DFT results

Compound & Symmetry & Case & observed & Method & Result \\
\hline
C$_{5}$Nb$_{2}$Ta$_{3}$ & No. 12 & +1.2% biaxial strain in the (010) plane & - & PBEsol & length of lattice vector a 10.55 Å; lattice constant b 3.118 Å; unit-cell parameter c 7.789 Å; calculated density 11.75 g cm⁻³; mean nearest-neighbour (NN) spacing 2.222 Å; minimum first-shell coordination distance d$_{min}$ of Ta 2.216 Å \\
CoRu$_{7}$ & No. 123 & +1.6% uniaxial strain along [001] & - & PBEsol & length of lattice vector a 5.252 Å; unit-cell parameter c 3.789 Å; calculated density 12.18 g cm⁻³; mean nearest-neighbour (NN) spacing 2.605 Å; minimum first-shell coordination distance d$_{min}$ of Ru 2.584 Å; largest Ru–ligand distance in the first coordination shell 2.674 Å \\
Ba$_{3}$O$_{9}$Ti$_{2}$Zr & No. 123 & - & - & PBEsol & length of lattice vector a 4.063 Å; unit-cell parameter c 12.10 Å; calculated density 6.176 g cm⁻³; mean nearest-neighbour (NN) spacing 2.163 Å; minimum first-shell coordination distance d$_{min}$ of O 1.946 Å; largest O–ligand distance in the first coordination shell 2.132 Å \\
Mo3ReS8 & Pmm2 & - & - & r²SCAN+D3(BJ) & length of lattice vector a 3.163 Å; lattice constant b 12.28 Å; unit-cell parameter c 5.501 Å; calculated density 5.676 g cm⁻³; mean nearest-neighbour (NN) spacing 2.390 Å; minimum first-shell coordination distance d$_{min}$ of Re 2.362 Å \\
Br$_{3}$Cl$_{3}$Cs$_{2}$Ge$_{2}$ & No. 8 & -1.2% biaxial strain in the (001) plane & - & LDA & length of lattice vector a 7.407 Å; lattice constant b 7.387 Å; unit-cell parameter c 10.58 Å; calculated density 4.343 g cm⁻³; mean nearest-neighbour (NN) spacing 2.749 Å; minimum first-shell coordination distance d$_{min}$ of Cs 3.603 Å \\
O$_{6}$Pb$_{2}$TiZr & No. 99 & - & - & PBE & length of lattice vector a 5.662 Å; unit-cell parameter c 4.443 Å; calculated density 7.573 g cm⁻³; mean nearest-neighbour (NN) spacing 2.042 Å; largest Zr–ligand distance in the first coordination shell 2.101 Å \\
C$_{6}$MoSi$_{2}$Ti$_{3}$ & No. 5 & +2% biaxial strain in the (001) plane & - & r²SCAN & length of lattice vector a 10.45 Å; lattice constant b 4.668 Å; unit-cell parameter c 6.447 Å; calculated density 4.125 g cm⁻³; mean nearest-neighbour (NN) spacing 1.953 Å; minimum first-shell coordination distance d$_{min}$ of Mo 1.999 Å \\
cubic NZr & - & at 7.5 GPa & NZr (Fm-3m) at ambient pressure: density = 7.35 g/cm³ (theoretical full density); NZr (fcc, Fm-3m) at ambient pressure: a = 4.6 Å & PBEsol & length of lattice vector a 4.514 Å; calculated density 7.601 g cm⁻³; mean nearest-neighbour (NN) spacing 2.257 Å; minimum first-shell coordination distance d$_{min}$ of Zr 2.257 Å; largest Zr–ligand distance in the first coordination shell 2.257 Å; ΔV/V -2.604 % \\
N$_{2}$TaV & No. 187 & +2% biaxial strain in the (0001) plane & - & r²SCAN & length of lattice vector a 2.915 Å; unit-cell parameter c 5.491 Å; calculated density 10.68 g cm⁻³; mean nearest-neighbour (NN) spacing 2.152 Å; minimum first-shell coordination distance d$_{min}$ of V 2.131 Å; largest V–ligand distance in the first coordination shell 2.131 Å \\
CdMnO$_{5}$Si & No. 15 & - & - & PBE+U & length of lattice vector a 6.650 Å; lattice constant b 8.579 Å; unit-cell parameter c 7.071 Å; angle between the a and c axes of the conventional cell 115.4 degrees \\
TaMoSe4 & - & sheet, +2% uniaxial strain in its plane, at right angles to a shortest lattice vector & - & r²SCAN & length of lattice vector a 3.391 Å; lattice constant b 6.029 Å; mean nearest-neighbour (NN) spacing 2.563 Å; vertical distance between the top and bottom atoms 3.308 Å; minimum first-shell coordination distance d$_{min}$ of Se 2.553 Å; largest Se–ligand distance in the first coordination shell 2.609 Å \\
KLaZr2O6 & I-42m & at 1.5 GPa & - & LDA & length of lattice vector a 5.639 Å; unit-cell parameter c 8.315 Å; calculated density 5.733 g cm⁻³; mean nearest-neighbour (NN) spacing 2.167 Å; minimum first-shell coordination distance d$_{min}$ of La 2.399 Å; largest La–ligand distance in the first coordination shell 2.399 Å \\
TiReS3Se & P3m1 & - & - & PBE+D3(BJ) & length of lattice vector a 3.297 Å; unit-cell parameter c 11.77 Å; calculated density 6.134 g cm⁻³; mean nearest-neighbour (NN) spacing 2.422 Å \\
Ca$_{2}$H$_{3}$O$_{6}$P & No. 189 & +2.4% uniaxial strain along [0001] & - & r²SCAN & length of lattice vector a 6.470 Å; unit-cell parameter c 3.498 Å; calculated density 2.752 g cm⁻³; mean nearest-neighbour (NN) spacing 1.399 Å; minimum first-shell coordination distance d$_{min}$ of P 1.475 Å; largest P–ligand distance in the first coordination shell 1.475 Å \\
F$_{4}$FeRb & No. 123 & +2% biaxial strain in the (001) plane & - & r²SCAN & length of lattice vector a 3.960 Å; unit-cell parameter c 6.348 Å; calculated density 3.624 g cm⁻³; mean nearest-neighbour (NN) spacing 2.110 Å; minimum first-shell coordination distance d$_{min}$ of Rb 3.089 Å; largest Rb–ligand distance in the first coordination shell 3.089 Å \\
double perovskite MoCoBa$_2$O$_6$ & - & at a pressure of 4.5 GPa & MoCoBa2O6 (Fm-3m) at ambient pressure: a = 8.086 Å & PBE & length of lattice vector a 8.026 Å; calculated density 6.752 g cm⁻³; mean nearest-neighbour (NN) spacing 2.132 Å; mean Co-site bond distance (CN = 6) 2.074 Å \\
F$_{4}$FeKNa & No. 107 & at 9 GPa & - & PBEsol & length of lattice vector a 3.933 Å; unit-cell parameter c 11.64 Å; calculated density 3.576 g cm⁻³; mean nearest-neighbour (NN) spacing 2.045 Å; minimum first-shell coordination distance d$_{min}$ of Na 2.192 Å; largest Na–ligand distance in the first coordination shell 2.796 Å \\
Ga3Al2Sb5 & R3m & +3% biaxial strain in the (0001) plane & - & PBE & length of lattice vector a 4.533 Å; unit-cell parameter c 53.12 Å; calculated density 4.595 g cm⁻³; mean nearest-neighbour (NN) spacing 2.700 Å; minimum first-shell coordination distance d$_{min}$ of Al 2.700 Å; largest Al–ligand distance in the first coordination shell 2.749 Å \\
As$_{3}$Ga$_{2}$In$_{2}$Sb & No. 8 & - & - & PBE & length of lattice vector a 14.21 Å; lattice constant b 4.289 Å; unit-cell parameter c 7.493 Å; calculated density 5.282 g cm⁻³; mean nearest-neighbour (NN) spacing 2.574 Å; angle between the a and c axes of the conventional cell 99.95 degrees \\
NbO$_{8}$Sc$_{2}$Ta & No. 3 & -0.75% uniaxial strain along [001] & - & r²SCAN & length of lattice vector a 4.838 Å; lattice constant b 5.705 Å; unit-cell parameter c 5.076 Å; calculated density 5.830 g cm⁻³; mean nearest-neighbour (NN) spacing 1.949 Å; minimum first-shell coordination distance d$_{min}$ of O 1.878 Å \\
Mo$_{2}$W$_{3}$ & No. 12 & - & - & r²SCAN & length of lattice vector a 10.01 Å; lattice constant b 3.165 Å; unit-cell parameter c 7.079 Å; calculated density 15.57 g cm⁻³; mean nearest-neighbour (NN) spacing 2.739 Å; angle between the a and c axes of the conventional cell 135.0 degrees \\
ZrTi4N5 & I4/m & -1% biaxial strain in the (001) plane & - & r²SCAN & length of lattice vector a 6.758 Å; unit-cell parameter c 4.355 Å; calculated density 5.890 g cm⁻³; mean nearest-neighbour (NN) spacing 2.083 Å; minimum first-shell coordination distance d$_{min}$ of Ti 2.063 Å; largest Ti–ligand distance in the first coordination shell 2.178 Å \\
Co$_{2}$NiPt & No. 156 & - & - & PBEsol & length of lattice vector a 2.596 Å; unit-cell parameter c 8.136 Å; calculated density 12.99 g cm⁻³; mean nearest-neighbour (NN) spacing 2.455 Å; minimum first-shell coordination distance d$_{min}$ of Ni 2.430 Å; largest Ni–ligand distance in the first coordination shell 2.657 Å \\
PtS$_{4}$Ti & No. 10 & - & - & PBE+D3(BJ) & length of lattice vector a 5.444 Å; lattice constant b 3.477 Å; unit-cell parameter c 5.763 Å; calculated density 5.653 g cm⁻³; mean nearest-neighbour (NN) spacing 2.405 Å; angle between the a and c axes of the conventional cell 91.81 degrees \\